formula	case	method	remark	transition level above valence band of Al0.25Ga0.75N (+1/-1) [eV]
interstitial H near the SiO2/Al0.25Ga0.75N interfaces on both polar faces	0.0 Å into the amorphous SiO2 from interface 2, the N face, (000-1), of Al0.25Ga0.75N against SiO2, bonded to 1 O at charge +1, bonded to 1 N at charge -1	TASK	one site in one model; the H stays a proton, with its electrons on the stack's own atoms; its depth differs with its charge; the same calculation in HSE06 missed its lab check	2.83